First-principles data

amorphous In-Ga-O with In:Ga = 2:1, In atom (bonded to 5 O; to 6 O without the defect; 2.39 Å from the defect) at an O vacancy (charge +2; the missing O was bonded to 3 In and 1 Ga; nearest metals In at 2.4 Å, Ga at 2.5 Å, In at 2.5 Å, In at 2.6 Å and Ga at 3.3 Å)
functional: HSE06 on r2SCAN geometries
remark: such values missed their lab check, which had only other elements; a learned potential made the glass; includes a lasting rearrangement of the glass
¹¹⁵In quadrupolar coupling constant C_Q: 380 MHz

the reaction AlH2F* → AlH2* + F* on Al-terminated D023-ZrAl3(110)
functional: optB88-vdW//rev-vdW-DF2
remark: the same calculation in rev-vdW-DF2 missed its lab check
activation energy from the adsorbed reactant: 0.52 eV
transition-state energy referenced to the vapor-phase reactant: -1.48 eV